Calculated properties

A Cl atom (in Cl3Ti; bonded to Ti, and to 2 Ru of the surface) of the adsorbed product of the step TiCl4 → TiCl3* + Cl* on clean Ru(0001) surface (coverage 0.99 per nm²) was studied in r²SCAN+rVV10 (remark: the product may have lower forms), where its Cl–Ti bond length equals 2.38 Å, its minimum Cl–Ru bond distance to the substrate equals 2.63 Å, its longest Cl–Ru bond length to the surface equals 2.70 Å and its height above the topmost non-hydrogen atom of the adsorbate-free surface equals 2.3 Å.